Computed values

According to HSE06, monoclinic Hf3Nb2Cr3N8 (Pm, No. 6) has a computed band gap of 0.0 eV. According to PET-OMAD-S+D3(BJ) (machine-learned potential), rhombohedral ZrRuN2 (R-3m, No. 166) ((0001) biaxial strain, ε∥ = +2%, ε⊥ = 0) has an energy relative to the unstrained cell of 20.19 meV/atom and a mean in-plane stress, positive in tension of 14.57 GPa. At the PBE level, tetragonal K3Cd2Cl7 (I4/mmm, No. 139) shows an energy of formation of -1.5 eV/atom. At the PET-OMat-S+D3(BJ) (machine-learned potential) level, Zn4TeSe3 (P-43m) shows a shear modulus (Hill average) of 25.94 GPa, a Young's modulus (Hill average) of 67.75 GPa, an elastic constant C11 of 79.00 GPa, an elastic constant C12 of 47.67 GPa, an elastic constant C44 of 36.38 GPa and a Poisson's ratio (Hill average) of 0.306.